Simulation summary

B4MnOs in P-6m2 / DFT-PBE / energy of formation: -0.32 eV per atom
NO2Cl in P21 / optB86b-vdW / energy of formation: -0.28 eV per atom
AgNbS4Ta in P3m1 / r²SCAN+rVV10 / energy of formation: -1.05 eV per atom
RbSnI3 in R3c / r²SCAN+rVV10 / energy of formation: -0.99 eV per atom
ArCl3Zr in P63/mmc / r²SCAN+rVV10 / energy of formation: -1.70 eV per atom
beta-MnO2 in P42/mnm / r²SCAN+U / energy of formation: -1.84 eV per atom [experimental value: formation enthalpy -124.2 kcal/mol, or -1.795 eV/atom (pyrolusite, 298 K)]
BiO6Ra2Ta in R-3 / DFT-r2SCAN / energy of formation: -2.71 eV per atom
CsCu4S3 in P4/mmm / DFT-r2SCAN / energy of formation: -0.53 eV per atom
RbBi2F7 in Cmm2 / DFT-r2SCAN / energy of formation: -2.69 eV per atom
LuPtTe4Tl2 in R-3m / rev-vdW-DF2 / energy of formation: -0.58 eV per atom
Co2SiV in Fm-3m / DFT-r2SCAN / energy of formation: -0.47 eV per atom
HfSSe in F-43m / r²SCAN+rVV10 / energy of formation: -1.66 eV per atom
Br2Se2Zn3 in P-4m2 / r²SCAN+rVV10 / energy of formation: -0.90 eV per atom
AuPd2Se3Te3 in P31m / r²SCAN+rVV10 / energy of formation: -0.23 eV per atom
BrCl4In4Rb in P4 / r²SCAN+rVV10 / energy of formation: -1.17 eV per atom
Al2P4SiZn in P-42m / r²SCAN+rVV10 / energy of formation: -0.53 eV per atom
H4InO4Tl in C2 / DFT-PBEsol / energy of formation: -1.13 eV per atom
Li2AlSn in P4/mmm / DFT-r2SCAN / energy of formation: -0.24 eV per atom
Ca3O12Sc2Ti3 in Ia-3d / DFT-r2SCAN / energy of formation: -3.55 eV per atom
CCdFO3Rb in P-6m2 / DFT-r2SCAN / energy of formation: -1.89 eV per atom
Ca2MgCd in Fm-3m / DFT-PBE / energy of formation: -0.22 eV per atom
O3PbTi in R3m / DFT-HSE06 / energy of formation: -2.35 eV per atom [experimental value: O3PbTi (tetragonal, P4mm): formation enthalpy -1145.2 kJ/mol, or -2.3738 eV/atom (298 K)]
AsMn2SeTl in I4mm / r²SCAN+rVV10 / energy of formation: -0.55 eV per atom
B8Cl2Nb5 in Immm / r²SCAN+rVV10 / energy of formation: -0.90 eV per atom
CaS2Sn in I41/amd / r²SCAN+rVV10 / energy of formation: -1.44 eV per atom
NaO3RbSn2 in R32 / DFT-HSE06 / energy of formation: -1.41 eV per atom
GeO3Zn in R-3c / DFT-HSE06 / energy of formation: -1.55 eV per atom
CI5Sc4 in C2/m / r²SCAN+rVV10 / energy of formation: -1.21 eV per atom
Li2TiP2 in P-3m1 / DFT-r2SCAN / energy of formation: -0.90 eV per atom
CMoNNb in P3m1 / DFT-r2SCAN / energy of formation: -0.66 eV per atom
CaZn in Pm-3m / DFT (LDA) / energy of formation: -0.24 eV per atom
BaBeO8Si3 in P3 / DFT-r2SCAN / energy of formation: -3.10 eV per atom